Simulation summary

zinc-blende MgSe (F-43m) by r2SCAN+rVV10 -> volumetric mass density 3.29 g/cm³, decomposition energy (negative if stable) 24 meV/atom, energy of cohesion 3.71 eV/atom [expt.: MgSe (phase not stated): density = 4.268 g/cm³, cohesive energy = 662 kJ/mol, or 3.43 eV per atom (heats of formation)]
O5Ti2Zn2 (P21/m) by r2SCAN+U -> average volume per atom 10.8 Å³ per atom
Hf4LaMo2 (P4/nmm) by DFT-r2SCAN (remark: the magnetic order is undecided) -> net spin moment 0.02 μB per atom
AlCo3U2 (R-3m), element: H by DFT-r2SCAN -> average binding energy Eb of H inserted into the lattice voids 0.27 eV, relative volume change on filling with hydrogen 32.1 %, incorporated H content x (atoms/f.u.) 6, energy above competing phases after full H insertion 181 meV/atom, volume increase per H atom 4.7 Å³
YMgRu3Zn (R3m) by DFT-r2SCAN -> average volume per atom 16.9 Å³ per atom
barium metaantimonate (BaSb2O6) (P-31m), (10-11) slab by DFT-r2SCAN -> specific surface energy 0.88 J/m^2
AlP2Sc (Pnma) by r2SCAN+rVV10 -> net spin moment 0.00 μB per atom
F6MnRe (P2/c) by r2SCAN+U -> site magnetic moment (max.) 4.12 μ_B, saturation magnetization 0.00 T